Calculated properties

| Formula | Symmetry | Method | Calculated VBM–CBM gap [eV] |
|---|---|---|---|
| HgCd3Br8 | R-3m | HSE06 | 2.93 |
| triclinic AuGaBrCl₃ | P1, triclinic | HSE06 | 3.71 |
| monoclinic LiTlSnTe₂ | C2/m, monoclinic | HSE06 | 0.82 |
| Cs2Li2TeSe | P4mm | HSE06 | 3.09 |
| MgZn2Br6·6H2O | Immm | r2SCAN+rVV10 | 4.31 |
| Rb2Pb(SeO4)2 | R-3m | HSE06 | 5.27 |
| orthorhombic BaSrMnSe₃ | Pnma, orthorhombic | HSE06 | 2.66 |
| monoclinic IrPdSb₆ | C2/m, monoclinic | r2SCAN+rVV10 | 0.00 |
| trigonal EuGaTeO₆ | P3̄1c, trigonal | HSE06 | 3.28 |
| tetragonal Co₂PdPt₉ | P4/mmm, tetragonal | HSE06 | 0.00 |
| monoclinic LaY₂ScP₄ | P2/m, monoclinic | HSE06 | 0.00 |
| Ba2ThCd2Sb4 | C2/m | HSE06 | 0.27 |
| monoclinic CsBeCl₃ | C2/m, monoclinic | HSE06 | 7.36 |
| Fr2HfTe3O12 | R-3m | r2SCAN | 2.29 |
| monoclinic Ag₂Sc₂PaS₆ | C2/m, monoclinic | HSE06 | 1.60 |
| tetragonal Ag₃Au₁₂Sb | P4/mmm, tetragonal | r2SCAN | 0.00 |